Calculated properties

Cs4Cu6S5 (space group No. 157)
functional: r²SCAN+rVV10
electron band mass: 0.62 m₀

Wadsley–Roth Nb9VO25
functional: r2SCAN
electron band mass: 1.70 m₀

CsK2InCl4 (space group No. 10)
functional: r²SCAN+rVV10
electron band mass: 0.78 m₀

Ba3In2O4S2 (space group No. 139)
functional: r2SCAN
electron band mass: 0.26 m₀

(NH4)(N3O4) (space group P21/c)
functional: r²SCAN+rVV10
electron band mass: 5.40 m₀

PHSF2 (space group No. 14)
functional: r²SCAN+rVV10
electron band mass: 1.00 m₀

KCdZn2(BO3)2F (space group No. 163)
functional: r2SCAN
electron band mass: 0.47 m₀

C30H18N6 (space group No. 2)
functional: r²SCAN+rVV10
electron band mass: 20.00 m₀

Ca3Al2P4 (space group No. 58)
functional: r2SCAN
electron band mass: 0.36 m₀

CeCoPa2O8 (space group No. 10)
functional: r²SCAN+U
electron band mass: 11.00 m₀

Fr2NaCrH6 (space group P-3m1)
functional: r2SCAN
electron band mass: 1.00 m₀

rhombohedral B4C
functional: r2SCAN
electron band mass: 1.30 m₀